Computed values

[PET-OMAD-S (machine-learned potential)] xenotime yttrium phosphate: lowest zone-centre optic mode frequency (negative when imaginary) = 109.9 cm^-1
[PBE+D3(BJ)] NbSSe [P3̄m1] (remark: doubtful): DOS within ~0.4 eV of EF = 0.693 states/eV per atom
[r²SCAN] Ti₃C₂Ge MAX phase: formation energy from the elements = -1.0 eV/atom
[PET-OMAD-S (machine-learned potential)] CsKBrI [P4mm], (100) plane strained biaxially by +1%: mean atomic volume = 47 Å^3/atom